Computed values

formula, space group, theory, volume [Å³ per atom]
orthorhombic Mg-Ag-Ga compound MgAg2Ga4, "Imm2, no. 44", DFT (r2SCAN), 19